{"compound": "RbPuSiSe₄", "space_group": "P1̄", "method": "r2SCAN+rVV10", "magnetisation [T]": 0.29}
{"compound": "Pu2BrCl4", "space_group": "R-3m", "method": "r2SCAN+U", "magnetisation [T]": 0.62, "spin polarisation at Fermi level [%]": 100}